crystal, space group, system, theory, maximum host-atom displacement Δr_max [angstrom]
ordered Si0.75Sn0.25, P-4m2, "neutral lithium interstitial, biaxial ε_∥ = +1.6% on (001), 32 atoms/cell", PBE, 0.043